Computed values

Formula & Symmetry & System & Theory & Cubic forces at classical thermal displacements percent of harmonic & Four phonon percent of heat carrying phonons scattering & Tunnelling percent of conductivity \\
\hline
rhombohedral NiCrF₆ & No. 148 & at 600 K & r2SCAN+U & 26 & 17 & 15 \\
triclinic MnMo₂O₈ & No. 2 & at 300 K & r2SCAN+U+rVV10 & 14 & 10 & 2 \\
rhombohedral Ca₃ZnMnO₆ & No. 167 & at 600 K & r2SCAN+U & 19 & 17 & 41 \\
SnMoO4 & I41md & at 300 K & r²SCAN & 14 & 2 & 2 \\